Simulation summary

Q: What does PBEsol on HSE06 bands + SOC give for wurtzite SiGe in P6_3mc (1.5 GPa) (remark: doubtful: the k-mesh, or the interpolation on it, may be too coarse)?
A: The hole mobility at 300 K (mean over directions) is 5840 cm²/(V s), the hole mobility at 300 K (in the basal plane) is 7534 cm²/(V s) and the hole mobility at 300 K (along c) is 2454 cm²/(V s).